alpha-Al2O3 [R-3c], Cl on O's site next to Y on Al's site, charge 0, spin 1/2, about C1 symmetry, nucleus: Al with 5 O at 1.78 to 2.03 Å and 1 Cl at 2.12 Å, 4.15 Å from the atom with the most spin by DD-PBE0 on HSE06 geometries (remark: this charge is never the stable one; the isotropic part lacks core polarization) → isotropic ²⁷Al HFCC 143 MHz, b(²⁷Al) = (A$_∥$ − A$_{iso}$)/2 4.87 MHz
AlN, aluminum-site gallium neighboring aluminum-site hafnium (GaAl–HfAl), charge 0, spin 1/2, about C1 symmetry, nucleus: Al with 4 N at 1.87 to 1.89 Å, 3.27 Å from the atom with the most spin by HSE (remark: the isotropic part lacks core polarization) → isotropic ²⁷Al HFCC 33.7 MHz, b(²⁷Al) = (A$_∥$ − A$_{iso}$)/2 1.58 MHz